First-principles data

cleavage of the NBr2–H bond in gas-phase NHBr2 was studied in CCSD(T)//ωB97X-D3(BJ) (remark: not checked against measurements), where its dissociation energy at 0 K equals 3.50 eV.
A surface Cu atom (bonded to 9 Cu, and to Cl of the adsorbate; level with the adsorbate-free surface's top heavy atom; one of 3 alike) beside reacted ClF (split into F (on Cu) and Cl (on Cu)) on bare Cu(111) surface (at a coverage of 1.14/nm²) was studied in RPBE ΔSCF on r2SCAN+rVV10 geometries (remark: its lab check passed, but had no case like this; other products may be lower), where its BE(Cu 2p3/2) relative to the Fermi edge with single-line experimental calibration equals 932.59 eV and its E_B(Cu 2p3/2) − E_B(substrate Cu 2p3/2) equals -0.22 eV.
Within LAK on r2SCAN geometries, an O atom (bonded to 1 In, 1 Ga and 2 Zn at 1.89 to 2.16 Å) in a-InGaZnO (In:Ga:Zn = 1:1:2) (melt-quench model no. 5, without defects) (remark: such values missed their lab check; a learned potential made the glass) is found to have a ¹⁷O quadrupolar coupling constant C_Q of -2.41 MHz.
Within HSE06, platinum on a lattice site complexed with carbon on a lattice site in Si (Q = -1, S = 1/2, point group ~Cs) is found to have a total spin population on the C atoms of 0.02 electrons, a total spin population on the Pt atoms of 0.25 electrons and a total spin population on the Si atoms of 0.72 electrons.
Within rev-vdW-DF2, the reaction CH2CCH* + O* → CHCCH* + OH* on Mo(110) (remark: this method missed its lab check) is found to have an E_act vs. separately adsorbed reactants of 1.54 eV.
Within r2SCAN, the Σ43 (335)[1-10] symmetric tilt grain boundary in diamond-cubic Ge (remark: not checked against measurements; may depend on the cell's size) is found to have a γ_GB of 0.340 J/m^2 and a volume expansion per unit grain boundary area of 0.32 Å.
Within HSE06 on r2SCAN geometries, an O atom (bonded to 3 In and 1 Zn; 3.68 Å from the defect) at interstitial H (charge +1; as a hydroxyl; nearest metals Zn at 2.4 Å, Ga at 2.5 Å, In at 2.6 Å, In at 2.9 Å and Ga at 3.0 Å) in a-InGaZnO (In:Ga:Zn = 3:2:1) (remark: such values missed their lab check; a learned potential made the glass) is found to have a ¹⁷O quadrupolar coupling constant C_Q of 2.60 MHz.
Within r2SCAN+rVV10, tetragonal (P42/nmc) HfO2 with Sr on 6.25% of the cation sites and compensating vacancies on 3.12% of the O sites, with the dopants filling adjacent cation planes in turn, normal to the polar phase's b axis (stress-free, Hf30Sr2O62 cell) (remark: not checked against measurements; the tetragonal cell is distorted, and is tetragonal only on average) is found to have a direction-averaged optical permittivity of 4.65.
Within rev-vdW-DF2, an ordered monolayer of the alcohol C4H10O (R-OH → RO* + H*, R = butyl, H* on a surface anion) on clean α-Al2O3(0001) surface (3.41 × 10¹⁴ molecules/cm², 2 per cell) (remark: this kind of calculation missed its lab check; such changes were mostly too negative; protons moved, so the layer isn't quite the equation's product; a surface atom has sunk, which raises the work function, and another form may be as low) is found to have a ΔΦ (vacuum level shift, no band bending) of -0.34 eV.
Within ωB97M-V//ωB97X-D3(BJ), the product complex for the gas-phase ligand-exchange reaction WCl5 + AlI3 → WCl4I + AlClI2 (calculated as a doublet) (remark: not checked against measurements; strong spin-orbit coupling is left out) is found to have an enthalpy at 298 K with respect to the infinitely separated reactants of -113.2 kJ/mol.
The initial uptake of (1-ethyl-1,4-cyclohexadiene)(ethylbenzene)ruthenium after the inhibitor (dimethylamino)trimethylsilane (100 Pa; a layer with a one-molecule gap in each cell wherever it stays) on bare TiN(100) vs. amorphous SiO2 (4.1 OH nm⁻²) (partial pressure of the precursor: 10 Pa) was studied in transition-state theory on r2SCAN+rVV10 (no better than guessing on published processes) (remark: this method missed its lab check on sticking probabilities; first steps on ideal surfaces, not a film's selectivity; one patch of a glass that a learned potential made; the limits are for a further step that takes 1 s or no time; the reference surface relaxed to a lower form; the slab has a lower form; this approach missed its lab check on selectivity; uptake on SiO2 is rough; uptake on TiN(100) may be too low), where its lower limit of log10(uptake rate on TiN(100) / uptake rate on SiO2) at 150 °C equals 2.4, its lower limit of log10(uptake rate on TiN(100) / uptake rate on SiO2) at 250 °C equals 2.1, its upper-bound log10 uptake-rate ratio TiN(100)/SiO2 at 150 °C equals 12.4 and its upper-bound log10 uptake-rate ratio TiN(100)/SiO2 at 250 °C equals 12.9.
Within scalar-relativistic MP2, the argon–tellurium neutral-atom pair in isolation (state: lowest found, energy reference: free atoms) (remark: not checked against measurements) is found to have an interatomic potential energy U(r) at r = 1.5 Å of 25.00 eV, an interatomic potential energy U(r) at r = 1.6 Å of 16.88 eV, an interatomic potential energy U(r) at r = 1.8 Å of 7.829 eV, an interatomic potential energy U(r) at r = 2 Å of 3.841 eV, an interatomic potential energy U(r) at r = 2.2 Å of 2.143 eV and an interatomic potential energy U(r) at r = 2.4 Å of 1.474 eV.
the gas-phase reaction Sn(OH) → Sn + OH was studied in CCSD(T)//PBE0-D3(BJ) (remark: not checked against measurements; spin-orbit coupling is treated only roughly), where its bond dissociation enthalpy, ΔH_298 equals 342.0 kJ/mol.
An iron-for-titanium substitution in anatase TiO2 (space group No. 141) (charge -2, spin 2, about D2d symmetry, nucleus: Fe with 6 O at 2.04 to 2.11 Å, part of the defect and with the most spin) was studied in PBEsol on HSE06 geometries, where its site spin magnetisation (Voronoi-cell integration) equals 3.772 electrons.
Within harmonic transition-state theory on r2SCAN+rVV10//rev-vdW-DF2, the reaction Ta(NH2)F5* → TaF5* + NH2* on N-terminated ε-TaN(10-11) (remark: the same calculation in rev-vdW-DF2 missed its lab check on barriers; the barrier may be far too high, as the path may not begin at the reactant's lowest pose) is found to have a log10 k_b (s⁻¹ per site, unit coverages) at 300 °C of -6.9.
An O atom (bonded to 3 Ga at 1.80 to 1.98 Å) in amorphous In-Ga mixed oxide with a molar In-to-Ga ratio of 1:5 (melt-quench model no. 1, without defects) was studied in r2SCAN with semicore states (remark: such values missed their lab check; a learned potential made the glass), where its ¹⁷O quadrupolar coupling constant C_Q equals 5.37 MHz.
Ca/Ta co-substituted AlN in the layered hexagonal phase, kept flat, with cation-site fractions of 25% and 12.5%, respectively (relaxed lattice parameters and positions (zero stress), one Al30Ca12Ta6N48 SQS, no configurational averaging) was studied in HSE06 on r2SCAN+rVV10 geometries (remark: not checked against measurements), where its VBO vs. wurtzite phase, anion-site alignment equals 0.06 eV and its ΔCBM vs. wurtzite, anion alignment equals -0.87 eV.
PdBa2 (space group No. 62) (r2SCAN-relaxed structure, b < a < c) was studied in PBEsol, where its ballistic conductance per unit area across the (001) plane equals 0.145 ×10¹⁵ S/m², its ballistic conductance per unit area across the (100) plane equals 0.237 ×10¹⁵ S/m², its ballistic conductance per unit area across the (010) plane equals 0.210 ×10¹⁵ S/m², its ballistic conductance per unit area across the (110) plane equals 0.230 ×10¹⁵ S/m², its ballistic conductance per unit area across the (101) plane equals 0.218 ×10¹⁵ S/m² and its ballistic conductance per unit area across the (011) plane equals 0.198 ×10¹⁵ S/m².
Within PBEsol ΔSCF on r2SCAN+rVV10 geometries, a C atom (in C2H5O; bonded to 3 H and C) of reacted EtOH (split into C2H5O (on Si) and H (on N)) on bare β-Si3N4(0001) (coverage 0.67 per nm²) (remark: its lab check passed, but had no case like this; the surface is metastable, as it has a lower form; other products may be lower) is found to have a C 1s core-level binding energy (CLBE, from the surface's pre-adsorption vacuum level, aligned to one measured peak) of 289.99 eV.
A C atom (bonded to 3 H and Al, and to Al of the surface) of intact adsorbed AlMe3 on bare AlN (10-10) substrate (at a coverage of 1.08/nm²) was studied in r2SCAN+rVV10 (remark: at best metastable, as a reacted form is lower), where its smallest bonded C–H distance equals 1.09 Å, its longest C–H bond length equals 1.10 Å, its interatomic distance between bonded C and Al atoms equals 2.30 Å, its adsorbate–substrate bond distance d(C–Al) equals 2.06 Å and its vertical offset Δz from the highest non-H atom of the pre-adsorption surface equals 2.1 Å.
Te substituting for P at an intrinsic stacking fault (ISF) on (111) in GaP (space group No. 216) (charge state +1) was studied in HSE06 on r2SCAN geometries (VASP) (remark: not checked against measurements; uncertain by about 0.005 eV from the potential step across the fault), where its dopant segregation energy at the site closest to the fault plane, taken from the side of the polar fault with the lower dopant energy, negative values meaning segregation is favored equals -0.039 eV.
transfer of one I atom from adsorbed cyclo[C(CH2CH3)(SiI)CHCHCHCH] to the surface, giving cyclo[C(CH2CH3)(Si)CHCHCHCH]*, on the silicon-terminated (111) facet of NiSi2 was studied in rev-vdW-DF2, where its silicon-iodine distance in the activated complex (bond being broken) equals 3.06 Å, its ν‡ (magnitude of the imaginary frequency, fixed slab) equals 49 cm⁻¹, its net adsorbate charge at the transition state from Bader analysis equals -1.11 e and its ΔE_ZPE‡ for the forward reaction equals -0.01 eV.
TiO2 (rutile) ((110) film strained 50% of the way to the lattice of WO2, space group Imma) was studied in r2SCAN+rVV10 (remark: not checked against measurements), where its elastic strain energy relative to the stress-free state equals 53.8 meV per formula unit, its ⟨σ_∥⟩ (tension positive) equals -2.6 GPa, its in-plane epitaxial strain applied through basal lattice constant a (positive for tension) equals 3.31 % and its in-plane strain imposed via lattice parameter c (positive = tensile) equals -3.03 %.
Within PBE0-D3(BJ) on r2SCAN+rVV10 geometries, one H2 molecule in amorphous SiOCN with 11 at.% H (Si40O40N18C10H14 model) (guest in the most stable position of one cell, its centre 2.33 Å from the nearest atom of the empty glass, nearest guest–host pair H–H at 2.34 Å) (remark: not checked against measurements; the glass is a bond-switching model) is found to have a solution energy (relative to the free gas, negative if bound) of -0.16 eV.